First-principles data

* IrH2Cl6 [C2/c]: r²SCAN+rVV10 mh* (2° from c) 2.1 m_e, hole effective mass mh* at 2° from the (100) normal 22 m_e, hole effective mass along the b axis 24 m_e
* K2Ge3As3 [Pnnm]: r²SCAN+rVV10 mh* (∥ c) 2.1 m_e, hole effective mass along the b axis 4.7 m_e, hole effective mass along the a axis 5.1 m_e
* Sr3Fe2CmO8 [Amm2]: r²SCAN+U hole effective mass along the b axis 2.8 m_e, hole effective mass along the a axis 3.2 m_e
* Ga2S3 [P2_1/c]: r²SCAN hole effective mass mh* at 10° from the (100) normal 0.79 m_e, hole effective mass along the b axis 1.4 m_e, mh* (10° from c) 4.2 m_e
* NbK5O4Cl2 [Amm2]: r²SCAN mh* (∥ c) 1.8 m_e, hole effective mass along the a axis 15 m_e
* CrVO4 [C2/m]: r²SCAN+U hole effective mass along the b axis 0.55 m_e, mh* (⊥ bc plane) 1.8 m_e, mh* (∥ c) 6.5 m_e
* URa3Se7 [Imm2]: r²SCAN+rVV10 hole effective mass along the a axis 1.4 m_e, hole effective mass along the b axis 35 m_e, mh* (∥ c) 48 m_e
* C3H3N7O3 [P-1]: r²SCAN+rVV10 effective mass of holes at an angle of 3° to [011] 1.6 m_e, effective mass of holes at an angle of 14° to [01−1] 18 m_e, hole effective mass mh* at 11° from the (100) normal 31 m_e
* WMgO4 [C2/c]: r²SCAN+rVV10 hole mass 8° off the a-axis 1.2 m_e, valence-band hole effective mass at an angle of 8° to the reciprocal axis c* 2.2 m_e, hole effective mass along the b axis 19 m_e
* C11H8N2OPbS [P-1]: r²SCAN+rVV10 effective mass of holes at 4° to the b-axis 2.9 m_e, effective mass of holes at an angle of 7° to [10−1] 7.7 m_e, effective mass of holes at an angle of 12° to [101] 18 m_e
* FeKRb2OF5 [I4mm]: r²SCAN+U in-plane (ab) hole effective mass 7.7 m_e, mh* (∥ c) 40 m_e
* ScPoI [Pmmn]: r²SCAN+rVV10 hole effective mass along the a axis 0.17 m_e, hole effective mass along the b axis 0.40 m_e
* MoZnF6 [R-3]: r²SCAN+U in-plane (ab) hole effective mass 7.2 m_e, mh* (∥ c) 10 m_e
* Ca2FeWO6 [P1]: r²SCAN+U effective mass of holes at an angle of 7° to [110] 3.5 m_e, valence-band hole effective mass at an angle of 14° to the reciprocal axis c* 20 m_e
* BiLu3O3 [C2/m]: r²SCAN hole effective mass along the b axis 0.094 m_e, valence-band hole effective mass at an angle of 13° to the reciprocal axis c* 1.7 m_e, hole mass 13° off the a-axis 15 m_e
* ZrRb2TeS2 [Cmcm]: r²SCAN+rVV10 hole effective mass along the b axis 0.48 m_e, mh* (∥ c) 1.0 m_e, hole effective mass along the a axis 8.9 m_e